At the MACE-MPA-0 (machine-learned potential) level, MgZnSe2 (R-3m) (-3.6% axial strain along [0001] at fixed cross-section) shows an energy difference ΔE with respect to the unstrained lattice of 10.09 meV atom⁻¹ and an axial stress under uniaxial loading (tensile positive) of -4.576 GPa.